DFT results

r2SCAN meta-GGA run on tetragonal La2Ni3P4 (space group P-4m2, No. 115), neutral vacant P site (Va_P) (3-fold site), 36 atoms per supercell finished: mean density of states in a window of roughly ±0.4 eV centred on E_F = 0.421 states/eV per atom
optB88-vdW run on orthorhombic La2Cu4AlSn3 (space group C222, No. 21), substitutional In on the Sn site (In_Sn) (4-fold site), 1 of 9 replaced finished: mean density of states in a window of roughly ±0.4 eV centred on E_F = 0.416 states/eV per atom
BEEF-vdW run on tetragonal SrAg2GaSn (space group I4mm, No. 107), substitutional In on the Ag site (In_Ag), 1 of 10 replaced finished: mean density of states in a window of roughly ±0.4 eV centred on E_F = 0.408 states/eV per atom
r2SCAN meta-GGA run on triclinic Ag3Al5 (space group P1, No. 1) finished: mean density of states in a window of roughly ±0.4 eV centred on E_F = 0.266 states/eV per atom